{"formula": "SeZn", "sg": "P-3m1", "case": "wavelength: 589", "xc": "HSE06 with independent particles", "α at 589 nm based on the HSE06 electronic structure [per μm]": 0, "ε∞ (HSE06-IPA)": 4.18, "Abbe number from the HSE06 band structure": 11.7, "observed": "SeZn (phase not stated): electronic permittivity = 5.9 (optical dielectric constant)"}
{"formula": "NTh2", "sg": "R-3m", "case": "helium interstitial", "xc": "r2SCAN", "binding energy of an extra helium atom to the host lattice [eV]": -1.48, "volume change on inserting one He atom [Å³]": 8.3, "change in total cell magnetisation on addition of one helium atom [Bohr magnetons]": -0.05}
{"formula": "TiV2MoO10", "sg": "Pmn21", "xc": "r²SCAN+U", "formation energy [eV atom⁻¹]": -2.40}
{"formula": "WZnGa2", "sg": "I4/mmm", "xc": "r²SCAN+rVV10", "ρ_calc [g/cm3]": 11.20, "energy above the convex hull of competing phases [meV per atom]": 64, "cohesive energy (E_coh) [eV atom⁻¹]": 4.02, "total DOS at the Fermi energy [per eV per atom]": 0.08}